DFT-PBE gives Ge2Si3C3Sn2 (R3m) an enthalpy of formation of 0.47 eV per atom.